Calculated properties

Within r²SCAN ΔSCF, a Zn atom (with a share of the trapped electrons; neighbours O at 2.01, 2.02 and 2.04 Å; nearest metal In at 2.65 Å; 1.52 Å from the defect) at an O vacancy (charge 0; the missing O was bonded to 2 In, 1 Ga and 1 Zn; nearest metals Zn at 1.5 Å, In at 1.9 Å, Ga at 2.1 Å, In at 3.0 Å and Ga at 3.6 Å) in InGaZnO4 quenched into the amorphous state at 3 K ps⁻¹ (remark: not checked against measurements; a learned potential made the glass; includes a lasting rearrangement of the glass) is found to have a core-level Zn 2p binding-energy shift (relative to its element's mean in the defect-free film) of -0.02 eV.